First-principles data

Within PBE, the (110) surface of TiNbGa2 (space group Pmmm) (11.4 Å film) is found to have a density of states within about 0.2 eV of the Fermi level of 0.882 states/eV per atom.

The (101) surface of SrFe2As2 (space group I4/mmm) (7.5 Å film) was studied in r2SCAN (remark: doubtful), where its density of states within about 0.2 eV of the Fermi level equals 0.781 states/eV per atom.

orthorhombic IrGe (space group Pnma, No. 62) was studied in r2SCAN, where its density of states within about 0.2 eV of the Fermi level equals 0.521 states/eV per atom.

tetragonal LiFeP (100) (space group P4/nmm, No. 129) (7.3 Å film) was studied in PBEsol (remark: doubtful), where its density of states within about 0.2 eV of the Fermi level equals 0.779 states/eV per atom.

orthorhombic HfTiSi2 (100) (space group Pmn21, No. 31) (7.4 Å film) was studied in LDA, where its density of states within about 0.2 eV of the Fermi level equals 0.612 states/eV per atom.

orthorhombic ZrAs2 (010) (space group Pnma, No. 62) (5.5 Å film) was studied in LDA, where its density of states within about 0.2 eV of the Fermi level equals 0.490 states/eV per atom.

Within PBEsol, rhombohedral CoPd (11-20) (space group R-3m, No. 166) (6.6 Å film) is found to have a density of states within about 0.2 eV of the Fermi level of 1.270 states/eV per atom and a largest spin moment on one atom of 2.038 μB.

Within PBE, the (001) surface of Cu2Sb (space group P4/nmm) (12.3 Å film) is found to have a density of states within about 0.2 eV of the Fermi level of 0.404 states/eV per atom.

Within PBE, the (010) surface of Mo2CoS4 (space group C2/m) (8.0 Å film) is found to have a density of states within about 0.2 eV of the Fermi level of 0.643 states/eV per atom.

Within PBE, the (111) facet of auricupride (AuCu3) (8.7 Å film) (remark: doubtful) is found to have a density of states within about 0.2 eV of the Fermi level of 0.212 states/eV per atom.

β-PtAl (110) (4.3 Å film) was studied in LDA, where its density of states within about 0.2 eV of the Fermi level equals 0.529 states/eV per atom.

Within PBEsol, orthorhombic NbW3 (010) (space group Cmmm, No. 65) (9.0 Å film) (remark: doubtful) is found to have a density of states within about 0.2 eV of the Fermi level of 0.669 states/eV per atom.

The (001) surface of Fe3Co2 (space group I4/mmm) (7.0 Å film) was studied in PBEsol, where its density of states within about 0.2 eV of the Fermi level equals 1.295 states/eV per atom, its spin polarisation near the Fermi level equals -73.55 % and its largest spin moment on one atom equals 2.926 μB.

hexagonal GdZnSi (11-20) (space group P-6m2, No. 187) (4.1 Å film) was studied in PBEsol, where its density of states within about 0.2 eV of the Fermi level equals 0.987 states/eV per atom, its spin polarisation near the Fermi level equals -23.06 % and its largest spin moment on one atom equals 6.855 μB.

Within optB88-vdW, orthorhombic RhCo (100) (space group Pmmn, No. 59) (7.8 Å film) is found to have a density of states within about 0.2 eV of the Fermi level of 1.722 states/eV per atom, a spin polarisation near the Fermi level of -16.14 % and a largest spin moment on one atom of 1.804 μB.

Within r2SCAN, orthorhombic TaWO4 (space group Cmmm, No. 65) is found to have a density of states within about 0.2 eV of the Fermi level of 0.428 states/eV per atom.

Within PBEsol, tetragonal Ta2N (space group I41/amd, No. 141) is found to have a density of states within about 0.2 eV of the Fermi level of 0.394 states/eV per atom.

Within r2SCAN+D3(BJ)-ATM, monoclinic Si4CGe3 (010) (space group Cm, No. 8) (5.5 Å film) is found to have a density of states within about 0.2 eV of the Fermi level of 0.271 states/eV per atom.

cubic Fe (001) (space group Fm-3m, No. 225) (3.6 Å film) was studied in PBEsol, where its density of states within about 0.2 eV of the Fermi level equals 0.893 states/eV per atom, its spin polarisation near the Fermi level equals -41.03 % and its largest spin moment on one atom equals 2.593 μB.

Within PBEsol, Cu2Sb-type MnAlGe (100) (3.8 Å film) is found to have a density of states within about 0.2 eV of the Fermi level of 0.824 states/eV per atom and a largest spin moment on one atom of 2.854 μB.

Within optB88-vdW, cubic InBi (110) (space group F-43m, No. 216) (14.2 Å film) (remark: doubtful) is found to have a density of states within about 0.2 eV of the Fermi level of 0.042 states/eV per atom.

MgCuZnO3 (space group P3m1) was studied in r2SCAN, where its density of states within about 0.2 eV of the Fermi level equals 0.406 states/eV per atom, its spin polarisation near the Fermi level equals -91.79 % and its largest spin moment on one atom equals 0.630 μB.

Within PBEsol, orthorhombic ScZrGa2Ge2 (010) (space group Amm2, No. 38) (9.7 Å film) is found to have a density of states within about 0.2 eV of the Fermi level of 0.440 states/eV per atom.

rhombohedral Fe4Co (0001) (space group R-3m, No. 166) (8.2 Å film) was studied in PBE, where its density of states within about 0.2 eV of the Fermi level equals 0.958 states/eV per atom, its spin polarisation near the Fermi level equals -55.99 % and its largest spin moment on one atom equals 2.845 μB.

Within PBEsol, rhombohedral AuAlTe2 (11-20) (space group R3m, No. 160) (6.7 Å film) is found to have a density of states within about 0.2 eV of the Fermi level of 0.285 states/eV per atom.

Within PBEsol, tetragonal SrPd2As2 (100) (space group I4/mmm, No. 139) (8.7 Å film) (remark: doubtful) is found to have a density of states within about 0.2 eV of the Fermi level of 0.396 states/eV per atom.

L21 CrCo2Al was studied in optB86b-vdW, where its density of states within about 0.2 eV of the Fermi level equals 0.987 states/eV per atom, its mean Fermi velocity equals 1.244 10⁵ m/s, its spin polarisation near the Fermi level equals 99.57 % and its largest spin moment on one atom equals 1.496 μB.

The (100) surface of GeSi2C2Sn (space group I-4m2) (6.9 Å film) was studied in r2SCAN, where its density of states within about 0.2 eV of the Fermi level equals 0.221 states/eV per atom.

A (111) thin film of La2MnGa6 (about 10 Å thick (on the ordered crystal's own axes), with Al for the outermost Ga) was studied in PBE, where its density of states within about 0.2 eV of the Fermi level equals 0.570 states/eV per atom, its spin polarisation near the Fermi level equals 1.54 % and its largest spin moment on one atom equals 2.786 μB.

Within r2SCAN, tetragonal FeCoNi (space group I4mm, No. 107) is found to have a density of states within about 0.2 eV of the Fermi level of 0.821 states/eV per atom, a mean Fermi velocity of 3.219 10⁵ m/s, a spin polarisation near the Fermi level of -64.92 % and a largest spin moment on one atom of 2.820 μB.

Within r2SCAN, 1T-PtSSe (remark: doubtful) is found to have a density of states within about 0.2 eV of the Fermi level of 0.116 states/eV per atom.

Within LDA, orthorhombic FeB (001) (space group Pnma, No. 62) (4.0 Å film) is found to have a density of states within about 0.2 eV of the Fermi level of 0.380 states/eV per atom, a spin polarisation near the Fermi level of -42.77 % and a largest spin moment on one atom of 2.483 μB.